Computed values

tetragonal SnSrO$_{3}$ by HSE06 -> calculated bandgap energy 3.48 eV [expt.: SnSrO3 (Pnma): band gap = 3.93 eV]
TbNi2Si2 [I4/mmm] by r2SCAN -> electron occupation of the 5d subshell per terbium atom 2.3, occupied Tb 5d band center relative to the Fermi level -2.93 eV, electron occupation of the 3d subshell per nickel atom 8.9, occupied Ni 3d band center relative to the Fermi level -2.34 eV, electron occupation of the 3p subshell per silicon atom 3.0, occupied Si 3p band center relative to the Fermi level -3.64 eV